Computed values

vdW-DF3-opt2 gives Cd substituting for In in ZrRhNiIn (F-43m) (1 in 8) (remark: doubtful: it includes the strain energy of another functional's geometry) a substitution energy of 0.48 eV.